1. SiOCH, modeled as methylated amorphous SiO₂ with 2.8 Si-CH₃ and 1.4 OH per nm², reaction O-H* + Mo(cht)(CO)3 → O-Mo(CO)3(cht·H)* (Mo(cht)(CO)3 = tricarbonyl(cycloheptatriene)molybdenum), 1.45 nm² periodic slab model: ωB97M-V//r²SCAN+rVV10 (remark: r2SCAN+rVV10 missed its lab check on barriers; a lower path may exist; a structure isn't fully relaxed; one patch of a glass that a learned potential made; the slab may have a lower form) activation barrier (from the adsorbed state) 1.13 eV, transition-state energy (relative to the separated reactants) 0.28 eV
2. (2×2) oxygen-covered Ru(0001) surface (¼ ML in threefold hcp sites), reaction Ru(tmm)(CO)3 → C7H5O3Ru* + H* (by C-H scission, on the surface's metal atoms; Ru(tmm)(CO)3 = tricarbonyl(trimethylenemethane)ruthenium), 1.01 nm² periodic slab model: r²SCAN+rVV10 (remark: this method missed its lab check on barriers) activation barrier (from the adsorbed state) 1.26 eV, transition-state energy (relative to the separated reactants) -2.12 eV
3. H-covered Si(110) surface, apart from the reacting sites, reaction B(CH3)3(g) → B(CH3)2* + CH3* (dissociative adsorption) at two bonded surface atoms (bare Si and bare Si), 1.25 nm² simulation cell: HSE06-D3(BJ)//r²SCAN+rVV10 with a ωB97M-V cluster correction (remark: r2SCAN+rVV10 missed its lab check on barriers) activation barrier (from the adsorbed state) 0.30 eV, transition-state energy (relative to the separated reactants) -0.08 eV, reverse barrier 1.92 eV, overall barrier (largest rise from any state to a later one) 0.30 eV
4. Ge(111), with one Cl on each top Ge atom, etch step (*Ge)3GeCl + HF(g) → (*Ge)3GeF + HCl(g) (HF replacing Cl), 1.25 nm² cell: RPBE//r²SCAN+rVV10 (remark: r2SCAN+rVV10 missed its lab check on barriers) activation barrier (from the adsorbed state) 1.41 eV, transition-state energy (relative to the separated reactants) 1.44 eV, reverse barrier (from the adsorbed products) 1.29 eV